Crystal, Symmetry, System, Theory, Remark, Result
AlInScN₃, #107, -, LDA, -, orientationally averaged effective hole mass (harmonic average) 0.692 m_0
CdPbSe₂, #156, -, PBEsol, -, orientationally averaged effective hole mass (harmonic average) 0.634 m_0
Hf₂SrPbO₆, #38, -, PBE, doubtful, orientationally averaged effective hole mass (harmonic average) 1.529 m_0
AgSbO2, P4mm, -, LDA, -, orientationally averaged effective hole mass (harmonic average) 0.624 m_0
GeSi₅, #44, -, GFN1-xTB (tight binding), -, orientationally averaged effective hole mass (harmonic average) 0.273 m_0
AsTaBr₈, #10, -, PBE+D3(BJ), doubtful, orientationally averaged effective hole mass (harmonic average) 0.964 m_0
Na2MgSe2, Ibam, -, LDA, -, orientationally averaged effective hole mass (harmonic average) 0.497 m_0
ordered Ga₀.₄Al₀.₆Sb, #8, -3% biaxial strain in the (001) plane, PBEsol+D3, -, orientationally averaged effective hole mass (harmonic average) 0.114 m_0
Zr₂ScKO₆, #25, -, PBEsol, doubtful, orientationally averaged effective hole mass (harmonic average) 2.240 m_0
InScYN₃, #12, -, optB88-vdW, -, orientationally averaged effective hole mass (harmonic average) 0.496 m_0
YLuSi2O7, C2, -, PBE, -, orientationally averaged effective hole mass (harmonic average) 2.525 m_0
ordered Zr₀.₂₅Ti₀.₇₅O₂, #10, -, PBE, -, orientationally averaged effective hole mass (harmonic average) 2.407 m_0
Si₂GeO₆, #5, "+2.4% biaxial strain in the (001) plane, other dimensions held", PBEsol, doubtful, orientationally averaged effective hole mass (harmonic average) 3.188 m_0
Al2O3, Pna21, -, r2SCAN+SOC, doubtful, orientationally averaged effective hole mass (harmonic average) 5.080 m_0
ZrCl4, P2/c, -, PBE+D3(BJ), doubtful, orientationally averaged effective hole mass (harmonic average) 1.810 m_0
h-boron nitride, -, at 1.5 GPa, r2SCAN+rVV10, doubtful, orientationally averaged effective hole mass (harmonic average) 0.951 m_0
ordered Sn₀.₁Si₀.₉, #82, -, GFN1-xTB (tight binding), -, orientationally averaged effective hole mass (harmonic average) 0.274 m_0; isotropic shear modulus μ (Hill approximation) 43.45 GPa; modulus of elasticity (Hill average) 111.5 GPa; c11 135.4 GPa; c12 56.50 GPa
Y₂La₄O₉, #12, +1% biaxial strain in the (001) plane, LAK, doubtful, orientationally averaged effective hole mass (harmonic average) 1.681 m_0
WSeTe, #186, "+2% uniaxial strain along [11-20], other dimensions held", TASK, -, orientationally averaged effective hole mass (harmonic average) 0.785 m_0
CuCrO2, C2/m, -0.5% biaxial strain in the (001) plane, PBEsol, doubtful, orientationally averaged effective hole mass (harmonic average) 2.577 m_0
Pt₃AlAgO₈, #160, -, PBEsol, doubtful, orientationally averaged effective hole mass (harmonic average) 7.418 m_0
Sn4Hf3GeN8, Pm, -, PBE, -, orientationally averaged effective hole mass (harmonic average) 0.594 m_0
Sn₂GeSi₃N₈, #6, -, PBE, doubtful, orientationally averaged effective hole mass (harmonic average) 1.810 m_0
Hf₂ZrBa₃O₉, #123, -, PBEsol, doubtful, orientationally averaged effective hole mass (harmonic average) 1.790 m_0
BiSbSeTe₂, -, "2D sheet, +1% biaxial strain in its plane", rVV10, -, orientationally averaged effective hole mass (harmonic average) 0.609 m_0; ΔE vs. the undeformed cell 1.477 meV per atom; avg. in-plane σ_2D (tension > 0) 0.737 N/m
Sc6InN7, Immm, -1.5% uniaxial strain along [010], PBE, -, orientationally averaged effective hole mass (harmonic average) 0.407 m_0; ΔE vs. the undeformed cell 2.703 meV per atom; tension-positive uniaxial stress -4.860 GPa
AlGaIn₄P₆, #8, -1.5% uniaxial strain along [100], PBEsol, -, orientationally averaged effective hole mass (harmonic average) 0.181 m_0; ΔE vs. the undeformed cell 1.203 meV per atom; tension-positive uniaxial stress -1.017 GPa
ordered Ge₁.₅Si₁.₅N₄, #146, -, vdW-DF2, doubtful, orientationally averaged effective hole mass (harmonic average) 1.624 m_0
CdBaAsF, #129, +1% uniaxial strain along [001], LDA, -, orientationally averaged effective hole mass (harmonic average) 0.330 m_0
Mo2S3Se, -, sheet, PBEsol, -, orientationally averaged effective hole mass (harmonic average) 0.598 m_0
ordered Ga₀.₇₅Al₀.₂₅N, #156, +0.5% biaxial strain in the (0001) plane, LDA, -, orientationally averaged effective hole mass (harmonic average) 0.605 m_0; ΔE vs. the undeformed cell 0.720 meV per atom; mean in-plane stress σ_∥ (positive = tensile) 2.269 GPa
KScTi2O6, Amm2, -, LAK, -, orientationally averaged effective hole mass (harmonic average) 1.649 m_0